1. gaseous FeCp(SiH3)(CO)2, name: dicarbonyl(cyclopentadienyl)(silyl)iron: ωB97X-D3(BJ) Cnt–Fe–Si angle (Cnt = cyclopentadienyl centroid) 120 °